Task: estimate the rVV10 result for HfVTe4 (P-3m1) (1 + 1 superlattice).
Answer: density 7.100 g/cm3, ⟨d_NN⟩ 2.834 Å, a-axis length 3.888 Å, unit-cell parameter c 13.22 Å, mean bond length at the Hf site for 6-fold coordination 2.899 Å and mean bond length at the V site for 6-fold coordination 2.768 Å

Q: What does r²SCAN give for Ti2Si (I4/mcm)?
A: The density is 4.443 g/cm3, the ⟨d_NN⟩ is 2.573 Å, the a-axis length is 6.134 Å, the unit-cell parameter c is 4.920 Å and the mean bond length at the Ti site for 15-fold coordination is 2.978 Å.

Q: What does r²SCAN give for NbMoB4 (P6/mmm) (1 + 1 superlattice)?
A: The density is 7.157 g/cm3, the ⟨d_NN⟩ is 1.993 Å, the a-axis length is 3.085 Å, the unit-cell parameter c is 6.535 Å, the mean bond length at the Mo site for 12-fold coordination is 2.407 Å and the mean bond length at the Nb site for 12-fold coordination is 2.427 Å.

Task: estimate the r²SCAN result for ZrVCN (Pmma).
Answer: density 6.478 g/cm3, ⟨d_NN⟩ 2.168 Å, a-axis length 5.286 Å, lattice constant b 3.032 Å, unit-cell parameter c 5.379 Å and mean bond length at the V site for 6-fold coordination 2.212 Å

Q: What does r²SCAN give for Sc2AsBi (R-3m)?
A: The density is 6.554 g/cm3, the ⟨d_NN⟩ is 2.822 Å, the a-axis length is 4.026 Å, the unit-cell parameter c is 20.24 Å and the mean bond length at the Bi site for 6-fold coordination is 2.984 Å.

Task: estimate the r²SCAN result for SrCaPd2Ga (P2) (2 + 2 superlattice).
Answer: density 5.928 g/cm3, ⟨d_NN⟩ 2.742 Å, a-axis length 9.304 Å, lattice constant b 5.813 Å, unit-cell parameter c 9.312 Å and cell angle beta (conventional cell) 114.1 deg

Q: What does r²SCAN give for La4Pd4CuAg (Pmmm) (1 + 1 superlattice)?
A: The density is 8.005 g/cm3, the ⟨d_NN⟩ is 2.823 Å, the a-axis length is 3.917 Å, the lattice constant b is 4.154 Å, the unit-cell parameter c is 14.70 Å and the mean bond length at the Ag site for 2-fold coordination is 2.841 Å.

Q: What does r²SCAN give for Sr2LiAgIn4Sn2 (Aem2) (2 + 2 superlattice)?
A: The density is 6.098 g/cm3, the ⟨d_NN⟩ is 2.909 Å, the a-axis length is 13.11 Å, the lattice constant b is 6.548 Å, the unit-cell parameter c is 12.52 Å and the mean bond length at the Ag site for 5-fold coordination is 2.816 Å.